[r2SCAN+rVV10] AuCrTe4 (P2/m, No. 10): largest spin moment within a sphere = 3.13 μB